formula, symmetry, case, method, result
WReS4, P-6m2, -, SCAN, electronic DOS in a window of about ±0.2 eV centered on the Fermi energy 0.415 states/eV per atom; spin polarisation in the vicinity of the Fermi level 61.04 %; maximum spin magnetic moment on a single atom 0.658 μB
Li2VSbO6, P4/m, -, DFT (PBEsol), electron effective mass m* 0.35 m_0
Mo3WS5Se3, P3m1, "+1.6% biaxial strain in the (0001) plane, other dimensions held", r2SCAN+rVV10, computed band-gap energy 0.67 eV
TaReS3Se, P3m1, -, PBE+D3(BJ), ρ 8.133 g/cc; average nearest-neighbor distance 2.447 angstrom; a-axis lattice constant 3.289 angstrom; cell length c 23.64 angstrom; ⟨d⟩ from the Ta site to its 6 NNs 2.489 angstrom